Calculated properties

DD-PBE0 on HSE06 geometries predicts that the germanium–germanium complex (Ge(Al)–Ge(Al)) in w-aluminum nitride (charge -1, spin 1/2, about Cs symmetry, nucleus: N with 3 Al at 1.86 to 1.89 Å and 1 Ge at 2.03 Å, 4.34 Å from the atom with the most spin, mean of 2 alike) (remark: this charge is never the stable one) has an a_iso(¹⁴N) of 18.8 MHz, an axial part b of the ¹⁴N hyperfine interaction (A∥ = a_iso + 2b) of 1.85 MHz, an e²Qq/h (¹⁴N) of 1.18 MHz and a spin-up minus spin-down electron count in the atom's Voronoi cell of 0.040 electrons.
PBE0-D3(BJ)/SMD//B3LYP-D4 predicts that the H2SO5-driven aqueous oxidation of the Si-C bond of the cluster Si(OH)F2-CH2SiH3, modelling SiC or SiCO (microsolvated by 3 additional waters, 1 M etchant with its components preassociated, oxidation via a stepwise route) (remark: this method missed its lab check; the change with temperature is unreliable) has a log10 of the per-bond transition state theory rate in s⁻¹ at 80 °C with 1 M preformed etchant complex of -6.1 and a log10 of the per-bond transition state theory rate in s⁻¹ at 130 °C with 1 M preformed etchant complex of -4.8.
r2SCAN predicts that an added boron atom in amorphous Ta2N (in one cell, at the most stable site, with nearby atoms Ta 2.30, Ta 2.40, Ta 2.43, Ta 2.43, Ta 2.46, Ta 2.47, Ta 2.48, Ta 2.83 Å away) (remark: a most stable site has a host atom moved to another place, and a lower one may have been missed; a learned potential made the glass) has a Bader effective charge of B of -1.53 e, a rough estimate of the partial volume of boron of 3.2 Å³ and a largest displacement magnitude among host atoms (on N) of 2.10 angstrom.
r2SCAN with half a core hole predicts that an O atom (neighbours Ga at 1.82 Å (which has 4 O), Ga at 1.86 Å (4 O), Zn at 2.03 Å (4 O)) in amorphous Ga-Zn oxide (Ga:Zn = 5:1) (defect-free, quenched sample 8, 1 eV broadening, energy scale calibrated to ZnO's measured peak) (remark: not checked against measurements; a learned potential made the glass) has an O K-edge XAS peak cross-section (1st of 4 peaks) of 0.83 Mb, an O K-edge XAS intensity at the top of peak 2 of 4 (as a cross section) of 1.15 Mb, an O K-edge XANES intensity at the top of peak 3 of 4 (as a cross section) of 0.98 Mb and a peak absorption cross section σ_peak at the oxygen K edge (4th peak out of 4) of 0.46 Mb.
HSE06-D3(BJ)//r2SCAN+rVV10 predicts that the etch step H2O2(g) → H2O (near the surface, with no covalent bond to it) + O (on the site's neighbour Si and a further Si), with the surface's Si-Si parted (the first reaction of H2O2 near the Ge-Si back bond of (*Ge)(*Si)(*SiH)GeH) on H/Si0.5Ge0.5(100)-(2×1) at a coverage of one H on each dimer atom (near the site: one Si that starts bonded to Si at 2.34, Si at 2.36, Si at 2.39 and Ge at 2.40 Å, 1.22 nm² cell) (remark: not checked against measurements; one random arrangement of the alloy) has an adsorption energy E_ads before reaction (negative = exothermic) of -0.27 eV and an E_rxn (product minus isolated reactants) of -4.78 eV.
optB86b-vdW on r2SCAN geometries predicts that vacancy-mediated migration of manganese in IrO2 (iridium oxide) [P42/mnm] (replacing iridium, with an iridium-site vacancy as its partner) (remark: the same calculation in r2SCAN missed its lab check; a saddle isn't fully relaxed; a lower path may be missing) has an activation energy of diffusion at a fixed vacancy concentration of 4.10 eV.
harmonic transition-state theory on RPBE//rev-vdW-DF2 gives the reaction RuCp2* → Ru(cyclo[CCHCHCHCH])(Cp)* + H* on Ru(0001) (remark: an adsorbate's ring lies on the surface, and has nearly left its metal) a log10 of the backward rate constant in site⁻¹ s⁻¹ at 300 °C and unit coverages of -3.9.
PBEsol on rescaled r2SCAN geometries gives I migration by the interstitial mechanism in IrSi [Pnma] (at rest I takes a site of Si and pushes that atom out) (remark: not checked against measurements; the lowest interstitial has a host atom off its site, which may take a high barrier to reach; the small cell strains the interstitial, raising its energy; the small cell strains the saddle, raising its energy; a lower path may have been missed; reaching this path from the most stable site may cost more) a 3D migration energy barrier Em without zero-point correction of 2.74 eV and a 3D diffusion barrier with r2SCAN zero-point correction of 2.73 eV.
harmonic transition-state theory on rev-vdW-DF2 gives the reaction TiO(CH3CH(CH3)O)3* → Ti(CH3CH(CH3)O)3* + O* on N/Ti-terminated TiN(100) (remark: this method missed its lab check on barriers; a lower minimum than the products' lies just after the saddle) a log10 of the backward rate constant in site⁻¹ s⁻¹ at 300 °C and unit coverages of 6.9.
r2SCAN with semicore states predicts that a Zn atom (bonded to 4 O at 1.90 to 2.00 Å) in amorphous oxide with a metal composition of In:Ga:Zn = 1:1:2 (defect-free quenched configuration #8) (remark: such values missed their lab check; a learned potential made the glass) has a ⁶⁷Zn quadrupolar coupling constant C_Q of -11.3 MHz.
r2SCAN+rVV10 predicts that the reaction O-H* + AlMe3 → O-AlMe2* + CH4 (first ligand exchange) on hydroxylated β-Ga2O3(010), with 5.8 terminal OH and 5.8 bridging OH per nm² (1.37 nm² cell) has a Bader partial charge of the reacting hydrogen atom at the transition state of 0.47 e, a Bader partial charge of the reacting aluminum atom at the transition state of 2.44 e and a Bader partial charge of the reacting carbon atom at the transition state of -0.61 e.
r2SCAN molecular dynamics predicts that one impact of a neutral 25 eV Ar atom on pristine monoclinic HfO2(-111) (off-normal angle 30°, line of incidence missing Hf at 1.2 Å below the top by 0.55 Å and O at 0.6 Å below the top by 1.68 Å, substrate at 0 K, z measured downward from the highest host atom, z < 0 above) (remark: one trajectory, not a mean) has a potential energy gained by the system at time 1.2 fs of -0.03 eV, a potential energy gained by the system at time 7.1 fs of -0.04 eV, a potential energy gained by the system at time 13 fs of 0.07 eV, a potential energy gained by the system at time 18.9 fs of 0.91 eV, a potential energy gained by the system at time 24.9 fs of 7.17 eV and a potential energy gained by the system at time 30.2 fs of 19.02 eV.